DFT results

crystal, space group, functional, B0 [GPa]
Zr4InB2S, "P-6m2, no. 187", SevenNet-0 (machine-learned potential), 117
InGa3Sb2As2, "Pm, no. 6", DFT (PBEsol), 55
Mg3ZnSe4, "P4/mmm, no. 123", DFT (PBEsol), 69
Mg3Sc4Ti, "P4/mmm, no. 123", PET-OMat-S (machine-learned potential), 50
RbAlS2, "C2/c, no. 15", PET-MAD-S 1.6 (machine-learned potential), 18
CsScTe2, "C2/c, no. 15", DFT (PBEsol), 11
TaPtCuAl, "F-43m, no. 216", DFT (PBEsol), 204
Sc3CoAl3SiGe, "P-6, no. 174", DFT (PBEsol), 112
WPdNi2Ge2, "P4mm, no. 99", DFT (PBEsol), 209
Ru2CuAl, "Fm-3m, no. 225", PET-OMat-S (machine-learned potential), 200
D022 WNi3, -, MACE-MPA-0 (machine-learned potential), 254
Li2SrBr4, "C2/m, no. 12", PET-OMAD-S (machine-learned potential), 12
HfGaAl, "Imma, no. 74", PET-OMat-S (machine-learned potential), 118
Be4CdS5, "I-4m2, no. 119", PET-OMAD-S (machine-learned potential), 85
Co9CuPd2, "Immm, no. 71", MACE-MPA-0 (machine-learned potential), 184
SrMg5Sb4, "P-3m1, no. 164", DFT (r2SCAN), 44